Simulation summary

LuNiIn2 (Cmcm)
functional: SG4
density of states within about 0.2 eV of the Fermi level: 0.422 states/eV per atom